First-principles data

neutral Cu atom interacting with a neutral Cs atom in vacuum, most stable electronic state found within the spin-unrestricted approach | scalar-relativistic LDA (remark: unlike r2SCAN's) | net number of unpaired spins (0.6 Å apart): 2
neutral S atom interacting with a neutral Ca atom in vacuum, most stable electronic state found within the spin-unrestricted approach | scalar-relativistic CCSD(T) (remark: unlike r2SCAN's) | net number of unpaired spins (0.7 Å apart): 2 | net number of unpaired spins (1.1 Å apart): 0.00
neutral S atom interacting with a neutral Cu atom in vacuum, most stable electronic state found within the spin-unrestricted approach | scalar-relativistic r²SCAN | net number of unpaired spins (1.8 Å apart): 1
an isolated pair of neutral Nb and Os atoms, lowest electronic state found, spin-unrestricted | scalar-relativistic MP2 (remark: unlike r2SCAN's) | net number of unpaired spins (0.8 Å apart): 1 | net number of unpaired spins (2 Å apart): 3
neutral Fe atom interacting with a neutral Ta atom in vacuum, most stable electronic state found within the spin-unrestricted approach | scalar-relativistic r²SCAN | net number of unpaired spins (0.7 Å apart): 3 | net number of unpaired spins (0.8 Å apart): 1 | net number of unpaired spins (0.9 Å apart): 1 | net number of unpaired spins (1 Å apart): 1 | net number of unpaired spins (1.1 Å apart): 1 | net number of unpaired spins (1.2 Å apart): 1
neutral He atom interacting with a neutral S atom in vacuum, most stable electronic state found within the spin-unrestricted approach | scalar-relativistic r²SCAN | net number of unpaired spins (1.2 Å apart): 0.00 | net number of unpaired spins (1.3 Å apart): 0.00 | net number of unpaired spins (1.4 Å apart): 0.00 | net number of unpaired spins (1.5 Å apart): 0.00 | net number of unpaired spins (1.6 Å apart): 0.00 | net number of unpaired spins (1.8 Å apart): 2
an isolated pair of neutral Na and In atoms, lowest electronic state found, spin-unrestricted | scalar-relativistic LDA (remark: unlike r2SCAN's) | net number of unpaired spins (0.4 Å apart): 0.00 | net number of unpaired spins (0.9 Å apart): 2 | net number of unpaired spins (2.6 Å apart): 0.00
neutral Kr atom interacting with a neutral In atom in vacuum, most stable electronic state found within the spin-unrestricted approach | scalar-relativistic ωB97M-V (remark: unlike r2SCAN's) | net number of unpaired spins (0.6 Å apart): 1 | net number of unpaired spins (0.7 Å apart): 1
neutral Fe atom interacting with a neutral Sr atom in vacuum, most stable electronic state found within the spin-unrestricted approach | scalar-relativistic ωB97M-V (remark: unlike r2SCAN's) | net number of unpaired spins (0.5 Å apart): 0.00 | net number of unpaired spins (0.7 Å apart): 2 | net number of unpaired spins (2.2 Å apart): 4
an isolated pair of neutral Fe and Te atoms, lowest electronic state found, spin-unrestricted | scalar-relativistic CCSD(T) (remark: unlike r2SCAN's) | net number of unpaired spins (1 Å apart): 0.00 | net number of unpaired spins (1.5 Å apart): 4
an isolated pair of neutral B and F atoms, lowest electronic state found, spin-unrestricted | scalar-relativistic CCSD(T) (remark: unlike r2SCAN's) | net number of unpaired spins (0.25 Å apart): 0.00 | net number of unpaired spins (0.3 Å apart): 0.00
an isolated pair of neutral Mn and Tl atoms, lowest electronic state found, spin-unrestricted | scalar-relativistic LDA (remark: unlike r2SCAN's) | net number of unpaired spins (1.2 Å apart): 4 | net number of unpaired spins (1.3 Å apart): 2 | net number of unpaired spins (1.5 Å apart): 2
neutral Be atom interacting with a neutral V atom in vacuum, most stable electronic state found within the spin-unrestricted approach | scalar-relativistic r²SCAN | net number of unpaired spins (0.8 Å apart): 1 | net number of unpaired spins (0.9 Å apart): 1 | net number of unpaired spins (1 Å apart): 1 | net number of unpaired spins (1.1 Å apart): 1 | net number of unpaired spins (1.2 Å apart): 1 | net number of unpaired spins (1.3 Å apart): 3
neutral Na atom interacting with a neutral Rh atom in vacuum, most stable electronic state found within the spin-unrestricted approach | scalar-relativistic Hartree-Fock (remark: unlike r2SCAN's) | net number of unpaired spins (0.3 Å apart): 2 | net number of unpaired spins (0.35 Å apart): 2 | net number of unpaired spins (0.6 Å apart): 4 | net number of unpaired spins (0.8 Å apart): 2 | net number of unpaired spins (1.5 Å apart): 2 | net number of unpaired spins (1.6 Å apart): 2
neutral Ne atom interacting with a neutral Zn atom in vacuum, most stable electronic state found within the spin-unrestricted approach | scalar-relativistic r²SCAN | net number of unpaired spins (1 Å apart): 0.00 | net number of unpaired spins (1.1 Å apart): 0.00 | net number of unpaired spins (1.2 Å apart): 0.00 | net number of unpaired spins (1.3 Å apart): 0.00 | net number of unpaired spins (1.4 Å apart): 0.00 | net number of unpaired spins (1.5 Å apart): 0.00
an isolated pair of neutral B and Ag atoms, lowest electronic state found, spin-unrestricted | scalar-relativistic r²SCAN | net number of unpaired spins (0.125 Å apart): 2 | net number of unpaired spins (0.15 Å apart): 2 | net number of unpaired spins (0.2 Å apart): 2 | net number of unpaired spins (0.25 Å apart): 2 | net number of unpaired spins (0.3 Å apart): 2 | net number of unpaired spins (0.35 Å apart): 2
neutral Ne atom interacting with a neutral Re atom in vacuum, most stable electronic state found within the spin-unrestricted approach | scalar-relativistic PBE0 (remark: unlike r2SCAN's) | net number of unpaired spins (1.2 Å apart): 1 | net number of unpaired spins (1.6 Å apart): 5
neutral N atom interacting with a neutral La atom in vacuum, most stable electronic state found within the spin-unrestricted approach | scalar-relativistic LDA (remark: unlike r2SCAN's) | net number of unpaired spins (0.25 Å apart): 0.00 | net number of unpaired spins (0.5 Å apart): 0.00 | net number of unpaired spins (0.8 Å apart): 0.00
an isolated pair of neutral Ca and Zn atoms, lowest electronic state found, spin-unrestricted | scalar-relativistic ωB97M-V (remark: unlike r2SCAN's) | net number of unpaired spins (0.3 Å apart): 0.00 | net number of unpaired spins (2.4 Å apart): 0.00
neutral Nb atom interacting with a neutral Ba atom in vacuum, most stable electronic state found within the spin-unrestricted approach | scalar-relativistic Hartree-Fock (remark: unlike r2SCAN's) | net number of unpaired spins (0.4 Å apart): 3 | net number of unpaired spins (0.6 Å apart): 3 | net number of unpaired spins (1.8 Å apart): 5 | net number of unpaired spins (2 Å apart): 5
neutral Ca atom interacting with a neutral Mo atom in vacuum, most stable electronic state found within the spin-unrestricted approach | scalar-relativistic r²SCAN | net number of unpaired spins (2.6 Å apart): 6 | net number of unpaired spins (2.8 Å apart): 6
neutral V atom interacting with a neutral Tc atom in vacuum, most stable electronic state found within the spin-unrestricted approach | scalar-relativistic ωB97M-V (remark: unlike r2SCAN's) | net number of unpaired spins (0.45 Å apart): 2 | net number of unpaired spins (0.5 Å apart): 2
neutral Li atom interacting with a neutral Na atom in vacuum, most stable electronic state found within the spin-unrestricted approach | scalar-relativistic r²SCAN | net number of unpaired spins (2 Å apart): 0.00 | net number of unpaired spins (2.2 Å apart): 0.00 | net number of unpaired spins (2.4 Å apart): 0.00
neutral B atom interacting with a neutral Sc atom in vacuum, most stable electronic state found within the spin-unrestricted approach | scalar-relativistic Hartree-Fock (remark: unlike r2SCAN's) | net number of unpaired spins (0.15 Å apart): 0.00 | net number of unpaired spins (0.2 Å apart): 0.00 | net number of unpaired spins (1.4 Å apart): 4 | net number of unpaired spins (1.5 Å apart): 4 | net number of unpaired spins (1.6 Å apart): 4